Simulation summary

Hf6NiAl2 in P-62m / r2SCAN / net magnetization: 0.00 μB per atom
MnFe3Co4 in Im-3m / r2SCAN / net magnetization: 2.36 μB per atom
ordered TeBrCl in P1 / r2SCAN+rVV10 / net magnetization: 0.00 μB per atom
hexagonal yttrium hydroxide / r2SCAN+rVV10 / net magnetization: 0.00 μB per atom